Calculations on Be1 Ge1 Hg1 Se4 (I-4, #82) with SevenNet-0 (machine-learned potential) yield a formation energy of -0.40 eV per atom.